Simulation summary

## dissociative electron attachment to gas-phase RhFCl yielding F⁻ and RhCl
ωB97M-V//ωB97X-D3(BJ) results
remark: not checked against measurements
0 K thermochemical threshold energy: 0.59 eV

## gas-phase dissociative ionization e⁻ + GaMe2(PH3) → GaMe2⁺ + PH3 + 2 e⁻
CCSD(T)//ωB97X-D3(BJ) results
remark: not checked against measurements
0 K thermochemical threshold energy: 6.24 eV

## gas-phase dissociative electron attachment e⁻ + NiCp(allyl) → Ni(allyl)⁻ + Cp
PBE0-D3(BJ)//ωB97X-D3(BJ) results
remark: not checked against measurements
0 K thermochemical threshold energy: 3.04 eV

## gas-phase dissociative ionization e⁻ + AlMe3(SMe2) → AlMe3 + Me2S⁺ + 2 e⁻
CCSD(T)//ωB97X-D3(BJ) results
remark: not checked against measurements
0 K thermochemical threshold energy: 9.38 eV